formula, symmetry, method, Cu RMS displacement per axis at 0 K [Å], Ag RMS displacement per axis at 0 K [Å]
AgCu7, "I4/mmm, tetragonal", DFT (r2SCAN), 0.043, 0.036